First-principles data

r²SCAN+rVV10 gives C17H16N4O2 in P-1 a minimum hydrogen–nitrogen bond distance d_min of 1.01 Å, a minimum carbon–hydrogen bond distance d_min of 1.08 Å, a minimum carbon–nitrogen bond distance d_min of 1.32 Å, a minimum carbon–oxygen bond distance d_min of 1.33 Å and a smallest carbon–carbon separation d_min of 1.39 Å.
r²SCAN+rVV10 gives Ca2Ag3Cl8 in C2/m a minimum silver–chlorine bond distance d_min of 2.57 Å and a minimum calcium–chlorine bond distance d_min of 2.68 Å.
r2SCAN predicts that K3VO4 in I-42m has a minimum vanadium–oxygen bond distance d_min of 1.72 Å and a minimum potassium–oxygen bond distance d_min of 2.60 Å.
r²SCAN+rVV10 predicts that Ag8AuTe6 in R-3 has a minimum silver–tellurium bond distance d_min of 2.78 Å, a smallest silver–silver separation d_min of 2.80 Å and a minimum gold–tellurium bond distance d_min of 2.89 Å.
r2SCAN predicts that Pd4Pt2Bi in C2/m has a smallest palladium–palladium separation d_min of 2.76 Å, a smallest platinum–platinum separation d_min of 2.76 Å, a minimum palladium–platinum bond distance d_min of 2.77 Å and a minimum palladium–bismuth bond distance d_min of 2.81 Å.
r2SCAN predicts that Nb3Mo2Pd in P4/mmm has a minimum niobium–molybdenum bond distance d_min of 2.73 Å and a minimum niobium–palladium bond distance d_min of 2.83 Å.
r²SCAN+rVV10 gives BaSrNiGe in R3m a minimum nickel–germanium bond distance d_min of 2.45 Å, a minimum strontium–germanium bond distance d_min of 3.16 Å and a minimum barium–nickel bond distance d_min of 3.26 Å.
r2SCAN predicts that AgMn4S8 in F-43m has a minimum manganese–sulfur bond distance d_min of 2.37 Å and a minimum silver–sulfur bond distance d_min of 2.41 Å.
r²SCAN+rVV10 gives PrFe(CN)6·4H2O in Cmcm a minimum oxygen–hydrogen bond distance d_min of 0.97 Å, a minimum carbon–nitrogen bond distance d_min of 1.16 Å, a minimum iron–carbon bond distance d_min of 1.90 Å and a minimum praseodymium–oxygen bond distance d_min of 2.45 Å.
r²SCAN+U gives PdPuO4 in P21/c a minimum palladium–oxygen bond distance d_min of 2.00 Å and a minimum plutonium–oxygen bond distance d_min of 2.05 Å.
r²SCAN+rVV10 gives C24H32N10NiO10 in P-1 a minimum nickel–nitrogen bond distance d_min of 2.08 Å.
r²SCAN+rVV10 predicts that C6H10Cl2Cu2N2O2 in C2/c has a minimum nitrogen–hydrogen bond distance d_min of 1.02 Å, a minimum hydrogen–carbon bond distance d_min of 1.09 Å, a minimum carbon–oxygen bond distance d_min of 1.14 Å, a minimum copper–carbon bond distance d_min of 1.77 Å and a minimum hydrogen–chlorine bond distance d_min of 2.31 Å.